Simulation summary

We ran rev-vdW-DF2 on a (110) slab of TiWGe2Si2 (#22) (4.1 Å film) (remark: doubtful: it includes the strain energy of another functional's geometry) and found that its surface energy is 1.29 J/m^2.
When hexagonal lanthana is calculated with DFT (r2SCAN), the cell parameter a is 3.931 Å, the c lattice constant is 6.120 Å, the density is 6.606 g/cm^3, the average nearest-neighbour interatomic distance is 2.435 Å and the shortest interatomic contact is 2.363 Å. Experimentally, it has a = 3.937, c = 6.13 Å (hexagonal) and a density of 6.51 g/cm³ (theoretical full density).
When Al2Ga4Se3S3 (#8) is calculated with r²SCAN+D3(BJ), the density is 3.988 g/cm^3, the average nearest-neighbour interatomic distance is 2.350 Å, the cell parameter a is 19.01 Å, the b lattice parameter is 3.665 Å, the c lattice constant is 8.225 Å and the cell angle beta (conventional cell) is 104.5 deg.
We ran PBE+D3 on the neutral aluminum vacancy (VAl) (site 3 of 3) in InGa2Al3P6 (#8) (36-atom cell, from the pure elements) (remark: doubtful: it includes the strain energy of another functional's geometry) and found that its formation enthalpy is 3.38 eV.
When In2GaP3 (#119) is calculated with DFT-PBE (remark: doubtful: it includes the strain energy of another functional's geometry), the formation energy is -0.26 eV per atom.
We ran MACE-MPA-0 (machine-learned potential) on WMo3 (#12) (remark: without LO-TO splitting) and found that its highest optical phonon frequency at Γ is 244 cm-1.
We ran HSE06@PBE on the (111) surface of K2S (Fm-3m) (12.7 Å film) and found that its ionization potential (IP) is 3.95 eV.
When Sn2PbS3 (#164) is calculated with PET-MAD-S 1.6 (machine-learned potential), the V/N is 25.5 Å³/atom.
We ran revTPSS on VTaC2 (#174) (remark: doubtful: it includes the strain energy of another functional's geometry) and found that its formation energy is -0.07 eV per atom.
When PbCdI4 (#10) is calculated with MS2, the electron effective mass is 0.53 m0.
When a (11-20) slab of InAlNSb (#156) (5.8 Å film) is calculated with DFT-PBE, the electron work function is 4.71 eV.
When a (0001)-oriented slab of magnesium metatitanate (about 9 Å thick, with Si for the outermost Ti) is calculated with hybrid DFT (HSE06), the ionization potential (IP) is 8.35 eV.